First-principles data

- solid Cu2(C6H6F9O3P)4(O2CCF3)2 (C6H6F9O3P has SMILES FC(F)(F)COP(OCC(F)(F)F)OCC(F)(F)F), disordered molecular crystal modeled as ordered, space group P21/c, 2 formula units in the primitive cell: rev-vdW-DF2 mean Cu-O bond length 2.061 Å, mean Cu-P bond length 2.193 Å, shortest intermolecular F-H contact 2.38 Å, shortest intermolecular F-F contact 2.71 Å, shortest intermolecular F-C contact 3.03 Å, shortest intermolecular Cu-F contact 4.35 Å